Calculated properties

- CuHgO2 [C2/m], (010) surface, slab thickness = 9.0 Å: DFT-PBEsol surface energy per unit area 1.22 J/m²
- RhPtNiAl3 [P4mm], neutral N interstitial, 24-atom cell: DFT-PBEsol density of electronic states g(E) within roughly 0.4 eV on either side of the Fermi level 0.353 states/eV per atom
- Sr2PdIn2 [C2/m], (001) surface, slab thickness = 11.0 Å: HSEsol (remark: doubtful) density of electronic states g(E) within roughly 0.2 eV on either side of the Fermi level 0.566 states/eV per atom
- Nb4GeC2Sb [P-6m2], (11-20) surface, slab thickness = 6.5 Å: r2SCAN+SOC vacuum work function 4.06 eV